Computed values

1. clean InN(0001)-(2×2) surface with In adatoms, neutral Sc atom on In's site, 1.30 nm² simulation cell: r²SCAN+rVV10 mean length of the Sc atom's bonds to the host (in an adatom's place) 2.52 Å, mean length of the Sc atom's bonds to the host (in the top atomic layer (a site that bears an adatom)) 2.34 Å, mean scandium–host bond length at a threefold site in the top atomic layer 2.06 Å, average bond length between Sc in the third atomic layer and its host neighbors 2.10 Å, mean Sc-host bond length in the fourth subsurface layer 2.10 Å